{"compound": "4H-silicon carbide", "system": "Mn_Si defect, 4H polytype, quasi-cubic (k) Si site, charge +1, 2 unpaired electrons", "method": "PBEsol", "remark": "from a small supercell, whose images affect the defect strongly", "distance from Mn to C (the 4 nearest C) [Å]": 1.89, "stretching force constant between Mn and C (the 4 nearest C) [eV/Å²]": 10.3}